{"formula": "tetragonal HgP₂", "sg": "P4₃2₁2", "xc": "r2SCAN", "P–P nearest-neighbor distance [Å]": 2.17, "nearest-neighbour bond length d(Hg–P) [Å]": 2.51}
{"formula": "hexagonal YAuGe", "sg": "P6̄2m", "xc": "r2SCAN", "nearest-neighbour bond length d(Au–Ge) [Å]": 2.66, "nearest-neighbour bond length d(Y–Ge) [Å]": 2.92}
{"formula": "Ag4Zn8Al", "sg": "Pmm2", "xc": "r2SCAN", "nearest-neighbour bond length d(Zn–Al) [Å]": 2.58, "Zn–Zn nearest-neighbor distance [Å]": 2.62, "nearest-neighbour bond length d(Ag–Zn) [Å]": 2.71, "Ag–Ag nearest-neighbor distance [Å]": 2.78}
{"formula": "orthorhombic Au₂SnSb", "sg": "Pmmm", "xc": "r2SCAN", "nearest-neighbour bond length d(Au–Sb) [Å]": 2.85, "nearest-neighbour bond length d(Au–Sn) [Å]": 2.85}
{"formula": "NaAgMg2Br6", "sg": "C2/c", "xc": "r2SCAN+rVV10", "nearest-neighbour bond length d(Mg–Br) [Å]": 2.46, "nearest-neighbour bond length d(Ag–Br) [Å]": 2.80, "nearest-neighbour bond length d(Na–Br) [Å]": 2.89}
{"formula": "cubic Cs₂KCuCl₆", "sg": "Fm3̄m", "xc": "r2SCAN+rVV10", "nearest-neighbour bond length d(Cu–Cl) [Å]": 2.34, "nearest-neighbour bond length d(K–Cl) [Å]": 2.93, "nearest-neighbour bond length d(Cs–Cl) [Å]": 3.74}
{"formula": "monoclinic Zr₄Ni₂In₅", "sg": "P2/m", "xc": "r2SCAN", "Ni–Ni nearest-neighbor distance [Å]": 2.49, "nearest-neighbour bond length d(Zr–Ni) [Å]": 2.64, "nearest-neighbour bond length d(Ni–In) [Å]": 2.78, "In–In nearest-neighbor distance [Å]": 2.96}
{"formula": "La8In3Sn", "sg": "Pmmn", "xc": "r2SCAN", "La–La nearest-neighbor distance [Å]": 3.14, "nearest-neighbour bond length d(La–In) [Å]": 3.26, "nearest-neighbour bond length d(La–Sn) [Å]": 3.26}